First-principles data

[HSE06] chlorine interstitial (Cl_i) in amorphous In2O3, mean across sites (remark: a learned potential made the glass; not checked against measurements; a lower hop is often missed; one hop doesn't show how mobile it is): lowest single-hop barrier (charge -1, Cl moves to another place) = 1.76 eV
[HISS] amorphous indium zinc oxide (In:Zn = 1:1 in atomic ratio) with interstitial oxygen, mean across sites (remark: a learned potential made the glass; not checked against measurements; it may sooner change its charge at most sites; a lower hop is often missed; the sites that gave a value needn't be typical): lowest single-hop barrier (charge -2, the spare oxide ion moves on) = 0.77 eV
[HSE06] amorphous indium tin oxide (In:Sn = 5:1 in atomic ratio) with interstitial hydrogen, averaged over 4 sites with neighbourhood 1 In + 1 Sn (remark: a learned potential made the glass; not checked against measurements; in r2SCAN it would probably ionise first at most sites; a larger cell would probably lower r2SCAN's barrier at some sites): lowest single-hop barrier (charge -1, H moves among the metals) = 0.80 eV
[HSE06] an O vacancy in amorphous Sn-Zn oxide (Sn:Zn = 1:1), mean over 4 sites with 1 Sn + 2 Zn around the O site (remark: a learned potential made the glass; not checked against measurements): lowest single-hop barrier (charge +2, the vacancy moves) = 0.53 eV
[HSE06] oxygen vacancy in 4:1:1 amorphous In-Ga-Zn oxide (In:Ga:Zn cation ratio), average of 5 sites, O surrounded by 3 In + 1 Ga (remark: a learned potential made the glass; not checked against measurements): lowest single-hop barrier (charge +2, the vacancy moves) = 0.51 eV